{"compound": "supported Fe_5 cluster on bare MgO(100)", "system": "best structure from the search, no reaction with the substrate", "method": "r2SCAN+rVV10", "remark": "this method missed its lab check", "energy released per atom when isolated adatoms aggregate into the cluster (positive if exothermic) [eV]": 1.11, "ΔE per atom relative to bulk metal [eV]": 2.07, "energy released per atom on forming the adsorbed cluster from free gas-phase atoms (positive if exothermic) [eV]": 2.82, "fragmentation energy into adsorbed clusters of 3 and 2 atoms [eV]": 3.43}